Calculated properties

HSE06 predicts that K4TeO5 in I4 has a theoretical band-gap energy of 3.51 eV.